[r²SCAN+rVV10] MoF6 adsorbed on bare α-MoO3(010), coverage 0.77 per nm², intact: shortest nonbonded F···Mo distance between adsorbate F and surface Mo = 3.38 Å, largest change in Mo-F bond length on adsorption = 0.018 Å